Simulation summary

Calculations on the reaction Al(CH3)2Cl* → Al(CH3)2* + Cl* on Al/Sc-terminated Al3Sc(111) precovered with 4.3 N(CH3)2 per nm² (1.16 nm² cell) with RPBE//rev-vdW-DF2 (remark: the surface itself rearranges; the layer rearranges into a higher form than its reference, and a lower one may exist; an adsorbed state may be short-lived; the barrier may be far too high, as the path may not begin at the reactant's lowest pose; a lower path, on which other bonds change too, may exist; the reactant is unbound in this method, so this means little) yield an activation barrier relative to the adsorbed reactant of 1.72 eV.
Calculations on the reaction Ni(dmap)2* → Ni(CH3N(CH3)CHCH(CH3)O)(dmap)* + H* on Ni/Si-terminated NiSi(111) precovered with 5.2 Cl per nm² (1.54 nm² cell, dmap: 1-dimethylamino-2-propoxide) with optB88-vdW//rev-vdW-DF2 (remark: the same calculation in rev-vdW-DF2 missed its lab check on clean surfaces' barriers; the layer rearranges into a higher form than its reference, and a lower one may exist; the search may have missed a lower arrangement of the layer) yield an activation barrier relative to the adsorbed reactant of 1.19 eV and a transition-state energy referenced to the vapour-phase reactant of -1.77 eV.